DFT results

compound, space group, system, method, remark, result
amorphous In2O3, -, "O atom (bonded to 3 In; to 4 In without the defect; 2.74 Å from the defect) at an O vacancy (charge +2; the missing O was bonded to 3 In; nearest metals In at 2.5 Å, In at 2.7 Å, In at 2.8 Å, In at 2.9 Å and In at 3.6 Å)", HSE06 on r²SCAN geometries, such values missed their lab check; a learned potential made the glass, electric quadrupole coupling constant C_Q of the O-17 nucleus 5.42 MHz
gaseous NiOBr⁻, -, "triplet, anion of: bromooxonickel", ωB97M-V//ωB97X-D3(BJ), "the singlet is spin-contaminated, so the true gap is probably about twice this", electronic energy of the singlet state with respect to the triplet state 0.51 eV
amorphous InGaZnO4 (cooled at 270 K/ps), -, "O atom (neighbours Ga at 1.93 Å (which has 4 O), Ga at 2.00 Å (6 O), In at 2.23 Å (5 O), In at 2.55 Å (5 O); 2.48 Å from the defect) at an O vacancy (charge 0; the missing O was bonded to 1 In, 1 Ga and 2 Zn; nearest metals Zn at 1.8 Å, Ga at 1.9 Å, In at 2.0 Å, Zn at 2.5 Å and Zn at 3.7 Å)", r²SCAN with half a core hole, such values missed their lab check; a learned potential made the glass, "O K-edge absorption onset shift relative to the same atom without the defect -0.78 eV; ΔE_centroid (O K-edge XAS, relative to the same atom without the defect) -0.58 eV"
gas-phase association complex of MoCl5 and cyclo-(OSiH2OSiH2OSiH2) preceding formation of Mo(OSiH2OSiH2OSiH2Cl)Cl4, -, doublet; second reactant: a molecular model of a siloxane ring of three Si; surface modeled: silica, r²SCAN-D4//ωB97X-D3(BJ), not checked against measurements, enthalpy change from the free reactants at 298 K -35.3 kJ mol⁻¹
monoclinic ZrO2, "P2_1/c, monoclinic", "substitutional fluorine impurity at the oxygen site, energetically preferred configuration in each charge state", HSE, the supercell may bias an open shell's anisotropy; not checked against measurements, "hydrostatic strain-induced shift in formation energy for charge state q = 0 at ΔV/V = -1.5% 41 meV; hydrostatic strain-induced shift in formation energy for charge state q = 0 at ΔV/V = +1.5% -38 meV; strain-induced shift in formation energy under -2% in-plane biaxial strain on (001), charge state q = 0 48 meV; strain-induced shift in formation energy under +2% in-plane biaxial strain on (001), charge state q = 0 -73 meV; ΔE_f (q = 0) at -1% strain under uniaxial stress along [100] 24 meV; ΔE_f (q = 0) at +1% strain under uniaxial stress along [100] -26 meV"
"amorphous MoO3 surface bearing 4.1 OH groups per square nanometer, a model of the native oxide on Mo metal", -, "reaction H2 → H* + H*, 1.46 nm² supercell, gas pressure 10 Pa", transition-state theory on r²SCAN+rVV10, this method missed its lab check on barriers; one patch of a glass that a learned potential made; with estimated vibrations, "log10(A / s⁻¹) for the reaction from the adsorbed state at 250 °C 11.0; log10 of the surface reaction rate constant relative to the adsorbed state, k in s⁻¹, T = 250 °C -4.8"
gas-phase reaction Sc(OEt)3 → Sc(OEt)2 + OEt, -, -, PBE0-D3(BJ), not checked against measurements, "bond dissociation enthalpy (BDE) at 298 K 448.0 kJ mol⁻¹; entropy of reaction, ΔS_rxn (T = 298 K, P = 1 bar) 160 J/(mol K)"
cell of 16 MgO formula units in the NaCl structure with 5 Be substituting for Mg, -, "one quasi-random atomic arrangement, lattice vectors frozen at their stress-free values, symmetry P1, pseudo-cubic axes a, b, c from shortest to longest, one domain at 0 K", r²SCAN+rVV10 with PBEsol's Born charges and ε∞, "this method missed its lab check; r2SCAN+rVV10 misses the rise in permittivity seen in real (Be,Mg)O films", lowest principal static dielectric constant 9.51; intermediate principal static relative permittivity 10.5; ε_static (largest eigenvalue) 14.0
perovskite SrTiO3 with 1 Sr replaced by Na and 1 O by F in a supercell of 4 formula units, -, "most stable configuration found, fully relaxed, monoclinic Cm, pseudocubic a ≤ b ≤ c", PBEsol on r²SCAN+rVV10 geometries, not checked against measurements, average a-axis dynamical effective charge of fluorine -1.15 e; mean fluorine dynamical effective charge along the b axis -2.53 e; average dynamical effective charge of fluorine in the c direction -1.20 e
the gas-phase ion-pair formation e⁻ + RuCp(CO) → Ru(CO)⁺ + Cp⁻ + e⁻, -, -, ωB97M-V//ωB97X-D3(BJ), "not checked against measurements; unsure, as CCSD(T) disagrees", thermochemical threshold at 0 K 9.18 eV
low quartz (SiO2), -, "substitutional phosphorus impurity at the oxygen site, total spin moment of 2 μB in the +1 charge state and 1 μB in the 0 charge state", HSE06 + one-dimensional multiphonon theory, "the spin is unsure; such values missed their lab check badly, and real capture can be far faster", "direct nonradiative multiphonon hole capture cross section at T = 300 K, initial charge state 0 2e-18 cm²; direct nonradiative multiphonon hole capture cross section at T = 150 K, initial charge state 0 1.4e-18 cm²; direct nonradiative multiphonon hole capture cross section at T = 450 K, initial charge state 0 3.4e-18 cm²; hole trapping coefficient at 300 K via direct multiphonon emission, trap charge state 0 prior to capture 1.1e-11 cm³/s; local Arrhenius activation energy of the cross-section for capturing a hole at charge 0, near 300 K 0.03 eV"
gaseous AlMe(NHMe), -, name: methyl(methylamido)aluminium, PBE0-D3(BJ)//ωB97X-D3(BJ), not checked against measurements, vertical IP 7.25 eV; adiabatic IP 6.38 eV; vertical EA 0.52 eV; adiabatic electron affinity (EA_a) 0.87 eV; VDE of the anion 1.12 eV